Simulation summary

Task: estimate the DFT-r2SCAN result for the (20$\bar{2}$3) face of BeHfGe [No. 194].
Answer: surface formation energy 1.89 J/m2

Task: estimate the DFT-r2SCAN result for the (11-2) surface of Cu2CdSiTeSe3 [Cm].
Answer: surface formation energy 0.41 J/m2

Task: estimate the r2SCAN+rVV10 result for the (102) face of Cd$_4$SbP$_3$ [No. 4].
Answer: surface formation energy 0.70 J/m2

Q: What does DFT-r2SCAN give for the (210) face of Sc$_2$LuNdO$_6$ [No. 26]?
A: The surface formation energy is 1.55 J/m2.

Q: What does DFT-r2SCAN give for the (11$\bar{2}$4) face of Hg$_4$CaBa [No. 191]?
A: The surface formation energy is 0.58 J/m2.

Q: What does DFT (LDA) give for the (170) surface of YGe3 [Cmcm]?
A: The surface formation energy is 1.15 J/m2.

Q: What does r2SCAN+rVV10 give for the (11$\bar{2}$0) face of Ge$_2$TeO$_6$ [No. 162]?
A: The surface formation energy is 0.94 J/m2.

Task: estimate the r2SCAN+rVV10 result for the (101) face of CdTlAsSe$_3$ [No. 31].
Answer: surface formation energy 0.39 J/m2

Q: What does DFT-r2SCAN give for the (213) face of GaAgGe$_2$P$_4$ [No. 121]?
A: The surface formation energy is 0.72 J/m2.

Task: estimate the DFT-r2SCAN result for the (110) face of SnGa$_2$MoTa$_8$ [No. 66].
Answer: surface formation energy 2.27 J/m2

Q: What does DFT-r2SCAN give for the (111) surface of LiScAu6 [Fm-3m]?
A: The surface formation energy is 0.81 J/m2.

Task: estimate the r2SCAN+rVV10 result for the (11$\bar{2}$0) face of In$_8$SbP$_7$ [No. 156].
Answer: surface formation energy 0.69 J/m2

Task: estimate the DFT-r2SCAN result for the (100) face of AlGe$_2$As [No. 31].
Answer: surface formation energy 1.03 J/m2

Task: estimate the DFT-r2SCAN result for the (11$\bar{3}$) face of BeZr$_2$Sc$_2$Y$_2$B$_{11}$ [No. 6].
Answer: surface formation energy 2.19 J/m2

Task: estimate the DFT-r2SCAN result for the (100) face of half-Heusler FeTaSb [No. 216] (without spin polarization).
Answer: surface formation energy 2.57 J/m2

Task: estimate the DFT-r2SCAN result for the (021) surface of MnFeSi2 [P21].
Answer: surface formation energy 1.91 J/m2

Task: estimate the r2SCAN+rVV10 result for a (10$\bar{1}$)-oriented MgCd$_{2}$PI$_{3}$ surface [Pm, no. 6] (remark: may be polar).
Answer: surface formation energy 0.40 J/m2

Task: estimate the DFT-r2SCAN result for the (331) face of TaInO$_3$ [No. 227].
Answer: surface formation energy 0.98 J/m2

Q: What does DFT-PBEsol give for the (111) face of AlNb$_6$Sb [No. 200]?
A: The surface formation energy is 2.14 J/m2.

Q: What does DFT-r2SCAN give for the (210) surface of Ba2PtTiO6 [Fm-3m]?
A: The surface formation energy is 1.29 J/m2.

Q: What does DFT-r2SCAN give for the (101) face of Ni$_4$TiHf$_3$Ge$_4$ [No. 121] (without spin polarization) (remark: may be polar)?
A: The surface formation energy is 2.45 J/m2.

Task: estimate the r2SCAN+U result for the (11$\bar{2}$0) face of WCa$_3$O$_6$ [No. 148] (remark: may be polar).
Answer: surface formation energy 1.79 J/m2

Task: estimate the DFT-r2SCAN result for the (100) face of TaHfLaCa$_3$O$_9$ [No. 14].
Answer: surface formation energy 1.24 J/m2

Q: What does r2SCAN+rVV10 give for the (001) surface of Cs4HgCdSn2 [P42/m]?
A: The surface formation energy is 0.20 J/m2.

Task: estimate the DFT-r2SCAN result for the (20$\bar{2}$1) face of Os$_3$Sc$_3$Ge$_2$Si [No. 189].
Answer: surface formation energy 2.26 J/m2

Task: estimate the DFT-PBEsol result for the (10$\bar{1}$0) face of HfN [No. 194].
Answer: surface formation energy 2.10 J/m2

Q: What does DFT-r2SCAN give for the (110) surface of ScSbTe [P4/nmm]?
A: The surface formation energy is 0.44 J/m2.

Q: What does DFT-r2SCAN give for the (301) face of MoHfKCsN$_4$ [No. 198]?
A: The surface formation energy is 1.38 J/m2.

Task: estimate the DFT-r2SCAN result for the (211) surface of CaInSn2 [P4/mmm].
Answer: surface formation energy 0.52 J/m2

Q: What does DFT-r2SCAN give for the (101) face of V$_2$Nb$_3$Al$_{10}$Li$_5$N$_{20}$ [No. 4]?
A: The surface formation energy is 1.71 J/m2.

Task: estimate the DFT-r2SCAN result for the (11-22) surface of LuBO3 [P63/m].
Answer: surface formation energy 1.11 J/m2

Task: estimate the DFT-r2SCAN result for the (110) face of Ti$_{12}$La$_2$Ba$_9$O$_{36}$ [No. 8].
Answer: surface formation energy 0.97 J/m2